| Formula | Symmetry | System | Theory | Remark | ⁹¹Zr isotropic hyperfine coupling constant [MHz] |
|---|---|---|---|---|---|
| monoclinic ZrO₂ | - | Y(Zr)–F(O) complex, charge -1, spin 1/2, on the O site with 3 Zr at a mean 2.09 Å, about C1 symmetry, nucleus: Zr with 7 O at 2.05 to 2.29 Å, 5.71 Å from the atom with the most spin | hybrid DFT (HSE06) | hardly checked against measurements for such a metal; much of the isotropic part may be the PAW potential's error; the isotropic part is numerically unsure by about 3 MHz; the orbital term is left out, and may be large; the isotropic part lacks core polarization | -6.69 |
| HfZrO4 | Pc | C on O's site next to C on O's site, polar orthorhombic phase, Hf and Zr in alternate (001) planes, charge -1, spin 1/2, on the O site with 2 Hf and 2 Zr at a mean 2.19 Å and the O site with 2 Hf and 2 Zr at a mean 2.19 Å, about C1 symmetry, nucleus: Zr with 6 O at 2.04 to 2.76 Å and 2 C at 2.17 to 2.21 Å, 2.21 Å from the atom with the most spin | r2SCAN on HSE06 geometries | hardly checked against measurements for such a metal; this charge is never the stable one; the isotropic part is numerically unsure by about 3 MHz; the isotropic part lacks core polarization; in a test radical the isotropic part was over 25% off the all-electron value | 11.3 |